Computed values

formula & case & theory & remark & highest optical phonon frequency at Γ [cm⁻¹] \\
\hline
MoS2 & two-dimensional crystal, biaxial strain ε_∥ = +1.6% & PET-OMAD-S (machine-learned potential) & without LO-TO splitting & 454 \\